Calculated properties

[HSE06+rVV10 on r2SCAN+rVV10 geometries] one silver atom on an unsupported 1T-phase TiS2 monolayer with one sulfur vacancy on the upper side (remark: the same calculation in r2SCAN+rVV10 missed its lab check): adsorption energy at the most stable site, relative to the isolated atom (positive = bound) = 1.96 eV, ETS (through-sheet penetration, free atom = 0) = -0.01 eV, energy at the most stable site relative to an adatom on the pristine sheet = -0.09 eV, transition-state energy for passing through the sheet, relative to an adatom on the pristine sheet = 1.87 eV
[rev-vdW-DF2 on r2SCAN+rVV10 geometries] one Y atom on a free-standing h-BN sheet, one layer thick, with a 21.8° grain boundary built from 5-7 dislocation cores with B-B bonds (remark: the same calculation in r2SCAN+rVV10 missed its lab check): adsorption energy at the most stable site, relative to the isolated atom (positive = bound) = 1.97 eV, ETS (through-sheet penetration, free atom = 0) = 2.51 eV, energy at the most stable site relative to an adatom on the pristine sheet = -1.40 eV, transition-state energy for passing through the sheet, relative to an adatom on the pristine sheet = 3.08 eV
[r2SCAN+rVV10] Pt single atom + V_Se(top) + V_Se(bottom), same column, in free-standing 1H-MoSe2 monolayer (remark: this method missed its lab check): adsorption energy at the most stable site, relative to the isolated atom (positive = bound) = 5.50 eV, energy at the most stable site relative to bulk Pt = 0.61 eV, energy at the most stable site relative to an adatom on the pristine sheet = -2.52 eV
[HSE06+rVV10 on r2SCAN+rVV10 geometries] Sb single atom + V_Se(top) in free-standing 1H-MoSe2 monolayer (remark: the same calculation in r2SCAN+rVV10 missed its lab check): adsorption energy at the most stable site, relative to the isolated atom (positive = bound) = 3.99 eV, ETS (through-sheet penetration, free atom = 0) = 2.53 eV, energy at the most stable site relative to an adatom on the pristine sheet = -3.64 eV, transition-state energy for passing through the sheet, relative to an adatom on the pristine sheet = 2.88 eV
[rev-vdW-DF2 on r2SCAN+rVV10 geometries] individual Sc atom on free-standing graphene with a pore-6 defect (six atoms of one ring removed) and 6 O substitutionals on the rim sites (remark: the same calculation in r2SCAN+rVV10 missed its lab check): adsorption energy at the most stable site, relative to the isolated atom (positive = bound) = 1.86 eV, energy at the most stable site relative to an adatom on the pristine sheet = -0.31 eV
[r2SCAN] cubic copper (Cu) (space group Fm-3m, cubic), Mo_Cu–P_Cu defect pair, 108-atom host supercell (remark: this method missed its lab check on indium's pairs in Cu and Ag): binding energy Eb in the most energetically favorable arrangement identified (positive values indicate attraction) = 0.437 eV
[RPBE on rescaled r2SCAN geometries] Al (space group Fm-3m), Mn-H pair (Mn on Al's site and interstitial H), 108-site supercell, 3.35 Å apart, sharing 2 host neighbours, H beside 4 Al (remark: not checked against measurements; takes r2SCAN's k-mesh correction, which is too large for this functional): binding energy of the complex (positive if association is favoured) = 0.024 eV
[HSE06+rVV10 on r2SCAN+rVV10 geometries] single Mn atom on freestanding pristine monolayer 1H-WSe2 (remark: the same calculation in r2SCAN+rVV10 missed its lab check): adsorption energy at the most stable site, relative to the isolated atom (positive = bound) = 0.27 eV, ETS (through-sheet penetration, free atom = 0) = 1.16 eV
[r2SCAN+rVV10] isolated Co atom on suspended defect-free graphene, strained 6% biaxially in tension (remark: this method missed its lab check): adsorption energy at the most stable site, relative to the isolated atom (positive = bound) = 1.42 eV, ETS (through-sheet penetration, free atom = 0) = 0.99 eV, energy at the most stable site relative to bulk Co = 3.48 eV, relative energy of the pass-through transition state (zero: Co atom in its bulk) = 5.89 eV
[HSE06+rVV10 on r2SCAN+rVV10 geometries] one Nb atom on free-standing monolayer h-BN with a single B vacancy (remark: the same calculation in r2SCAN+rVV10 missed its lab check): adsorption energy at the most stable site, relative to the isolated atom (positive = bound) = 11.07 eV, ETS (through-sheet penetration, free atom = 0) = -9.57 eV, energy at the most stable site relative to an adatom on the pristine sheet = -10.15 eV, transition-state energy for passing through the sheet, relative to an adatom on the pristine sheet = -8.65 eV
[HSE06+rVV10 on r2SCAN+rVV10 geometries] single Co atom on S-deficient freestanding monolayer 1H-WS2, two neighbouring S atoms removed from the top surface (remark: the same calculation in r2SCAN+rVV10 missed its lab check): adsorption energy at the most stable site, relative to the isolated atom (positive = bound) = 3.14 eV, ETS (through-sheet penetration, free atom = 0) = 0.58 eV, energy at the most stable site relative to an adatom on the pristine sheet = -2.00 eV, transition-state energy for passing through the sheet, relative to an adatom on the pristine sheet = 1.71 eV
[RPBE on rescaled r2SCAN geometries] cubic ruthenium aluminide (RuAl) (space group Pm-3m, cubic), O_i–O_i defect pair, CsCl type structure, 108-site supercell, 2.38 Å apart, sharing 1 host neighbour, each O beside 2 Al and 2 Ru (remark: not checked against measurements; the interaction reaches far, so further shells and periodic images may matter): binding energy of the complex (positive if association is favoured) = -0.211 eV
[HSE06+rVV10 on r2SCAN+rVV10 geometries] single Re atom on freestanding pristine monolayer 1H-WSe2 (remark: the same calculation in r2SCAN+rVV10 missed its lab check; a second code binds it more weakly; a lower state that displaces an atom of the sheet isn't counted): adsorption energy at the most stable site, relative to the isolated atom (positive = bound) = 2.01 eV
[r2SCAN+rVV10] single Sr atom on defective monolayer h-BN (divacancy, free-standing) (remark: this method missed its lab check): adsorption energy at the most stable site, relative to the isolated atom (positive = bound) = 6.45 eV, ETS (through-sheet penetration, free atom = 0) = -2.70 eV, energy at the most stable site relative to bulk Sr = -4.47 eV, relative energy of the pass-through transition state (zero: Sr atom in its bulk) = -0.72 eV, energy at the most stable site relative to an adatom on the pristine sheet = -6.23 eV, transition-state energy for passing through the sheet, relative to an adatom on the pristine sheet = -2.47 eV
[RPBE on r2SCAN+rVV10 geometries] single Bi atom on freestanding pristine monolayer 1H-MoSe2 (remark: the same calculation in r2SCAN+rVV10 missed its lab check): adsorption energy at the most stable site, relative to the isolated atom (positive = bound) = -0.04 eV, ETS (through-sheet penetration, free atom = 0) = 6.04 eV
[HSE06+rVV10 on r2SCAN+rVV10 geometries] one Pt atom on free-standing monolayer 1T-TiS2 with one S vacancy in the upper face (remark: the same calculation in r2SCAN+rVV10 missed its lab check): adsorption energy at the most stable site, relative to the isolated atom (positive = bound) = 5.07 eV, ETS (through-sheet penetration, free atom = 0) = -3.01 eV, energy at the most stable site relative to an adatom on the pristine sheet = -0.71 eV, transition-state energy for passing through the sheet, relative to an adatom on the pristine sheet = 1.35 eV
[PBEsol on rescaled r2SCAN geometries] hexagonal ruthenium (Ru) (space group P63/mmc, hexagonal), Al_Ru–Al_Ru defect pair, 96-atom host supercell (remark: the same calculation in r2SCAN missed its lab check on indium's pairs in Cu and Ag; the interaction reaches far, so further shells and periodic images may matter): binding energy Eb in the most energetically favorable arrangement identified (positive values indicate attraction) = 0.099 eV
[rev-vdW-DF2 on r2SCAN+rVV10 geometries] single Y atom on freestanding pristine hexagonal bilayer SiO2 (remark: the same calculation in r2SCAN+rVV10 missed its lab check): adsorption energy at the most stable site, relative to the isolated atom (positive = bound) = 1.60 eV
[HSE06+rVV10 on r2SCAN+rVV10 geometries] Pb single atom on suspended monolayer h-BN containing a four-atom vacancy cluster (B + 3 nearest neighbours) (remark: the same calculation in r2SCAN+rVV10 missed its lab check): adsorption energy at the most stable site, relative to the isolated atom (positive = bound) = 0.96 eV, energy at the most stable site relative to an adatom on the pristine sheet = -0.45 eV
[PBEsol on rescaled r2SCAN geometries] cubic rhodium (Rh) (space group Fm-3m, cubic), Al_Rh–Al_Rh defect pair, supercell of 108 sites, pair distance 3.80 Å, ideal sites 3.81 Å apart, 4 shared host neighbours (remark: the same calculation in r2SCAN missed its lab check on indium's pairs in Cu and Ag): binding energy of the complex (positive if association is favoured) = -0.090 eV
[HSE06+rVV10 on r2SCAN+rVV10 geometries] single Re atom on free-standing graphene with a six-atom hole (one ring) (remark: the same calculation in r2SCAN+rVV10 missed its lab check; a second code binds it more weakly): adsorption energy at the most stable site, relative to the isolated atom (positive = bound) = 8.24 eV
[RPBE on r2SCAN+rVV10 geometries] one Al atom on free-standing single-layer h-BN from which one hexagonal ring of six atoms is removed (remark: the same calculation in r2SCAN+rVV10 missed its lab check): adsorption energy at the most stable site, relative to the isolated atom (positive = bound) = 4.92 eV, energy at the most stable site relative to an adatom on the pristine sheet = -4.96 eV
[HSE06+rVV10 on r2SCAN+rVV10 geometries] one Ti adatom on free-standing monolayer 1H-MoS2 with one Mo replaced by Re (remark: the same calculation in r2SCAN+rVV10 missed its lab check; a lower state that displaces an atom of the sheet isn't counted): adsorption energy at the most stable site, relative to the isolated atom (positive = bound) = 2.74 eV, energy at the most stable site relative to an adatom on the pristine sheet = -0.52 eV
[RPBE on r2SCAN+rVV10 geometries] single Ru atom on freestanding pristine monolayer 1H-MoS2 (remark: the same calculation in r2SCAN+rVV10 missed its lab check): adsorption energy at the most stable site, relative to the isolated atom (positive = bound) = 2.26 eV, ETS (through-sheet penetration, free atom = 0) = 1.28 eV
[r2SCAN+rVV10] one Y atom on free-standing monolayer 1H-MoTe2 with two Te vacancies, one in each face and as close as they can be (remark: this method missed its lab check): adsorption energy at the most stable site, relative to the isolated atom (positive = bound) = 5.28 eV, ETS (through-sheet penetration, free atom = 0) = -4.22 eV, energy at the most stable site relative to bulk Y = -0.95 eV, relative energy of the pass-through transition state (zero: Y atom in its bulk) = 0.11 eV, energy at the most stable site relative to an adatom on the pristine sheet = -3.26 eV, transition-state energy for passing through the sheet, relative to an adatom on the pristine sheet = -2.20 eV
[rev-vdW-DF2 on r2SCAN+rVV10 geometries] individual Ru atom on free-standing graphene with a pore-6 defect (six atoms of one ring removed) and 6 O substitutionals on the rim sites (remark: the same calculation in r2SCAN+rVV10 missed its lab check): adsorption energy at the most stable site, relative to the isolated atom (positive = bound) = 1.87 eV, energy at the most stable site relative to an adatom on the pristine sheet = -0.05 eV
[r2SCAN] cubic iridium (Ir) (space group Fm-3m, cubic), pair of substitutional aluminum (replacing iridium) and interstitial nitrogen atoms, 108-atom host supercell (remark: not checked against measurements; the interaction reaches far, so further shells and periodic images may matter): binding energy Eb in the most energetically favorable arrangement identified (positive values indicate attraction) = 0.527 eV
[RPBE on r2SCAN+rVV10 geometries] one Bi atom on free-standing monolayer 1H-MoS2 with a 21.8° tilt boundary of pentagons and heptagons, with Mo-Mo bonds (remark: the same calculation in r2SCAN+rVV10 missed its lab check): adsorption energy at the most stable site, relative to the isolated atom (positive = bound) = 1.09 eV, ETS (through-sheet penetration, free atom = 0) = 2.85 eV, energy at the most stable site relative to an adatom on the pristine sheet = -1.14 eV, transition-state energy for passing through the sheet, relative to an adatom on the pristine sheet = 2.80 eV
[RPBE on r2SCAN+rVV10 geometries] one silver atom on a free-standing graphene sheet with a single carbon vacancy (remark: the same calculation in r2SCAN+rVV10 missed its lab check): adsorption energy at the most stable site, relative to the isolated atom (positive = bound) = 1.08 eV, ETS (through-sheet penetration, free atom = 0) = 1.96 eV, energy at the most stable site relative to an adatom on the pristine sheet = -1.33 eV, transition-state energy for passing through the sheet, relative to an adatom on the pristine sheet = 1.72 eV
[HSE06+rVV10 on r2SCAN+rVV10 geometries] individual Mg atom on free-standing graphene with a pore-6 defect (six atoms of one ring removed) and 6 O substitutionals on the rim sites (remark: the same calculation in r2SCAN+rVV10 missed its lab check): adsorption energy at the most stable site, relative to the isolated atom (positive = bound) = 0.20 eV, ETS (through-sheet penetration, free atom = 0) = 0.22 eV, energy at the most stable site relative to an adatom on the pristine sheet = -0.03 eV, transition-state energy for passing through the sheet, relative to an adatom on the pristine sheet = 0.39 eV
[r2SCAN+rVV10] Hf adatom on free-standing O-doped 1H-WS2 monolayer (one upper-face S replaced by O) (remark: this method missed its lab check; a lower state that displaces an atom of the sheet isn't counted): adsorption energy at the most stable site, relative to the isolated atom (positive = bound) = 3.69 eV, energy at the most stable site relative to bulk Hf = 2.99 eV, energy at the most stable site relative to an adatom on the pristine sheet = -1.52 eV
[r2SCAN+rVV10] one Ti atom on free-standing graphene with a six-atom hole (one ring) whose 6 rim atoms each carry one F (remark: this method missed its lab check; a lower state that displaces an atom of the sheet isn't counted): adsorption energy at the most stable site, relative to the isolated atom (positive = bound) = 1.85 eV, energy at the most stable site relative to bulk Ti = 3.02 eV, energy at the most stable site relative to an adatom on the pristine sheet = -0.35 eV